Simulation summary

The F-S pair (F off-centre on a vacant Ru site and S on Ru's site) in Ru (space group P63/mmc) (96-site supercell, 3.62 Å apart, on lattice sites 3.79 Å apart, sharing no host neighbours, F beside 3 Ru) was studied in PBEsol on rescaled r²SCAN geometries (remark: the same calculation in r2SCAN missed its lab check on indium's pairs in Cu and Ag; may include binding to the vacancy beside F; the interaction reaches far, so further shells and periodic images may matter), where its binding energy (positive for attraction) equals 0.199 eV.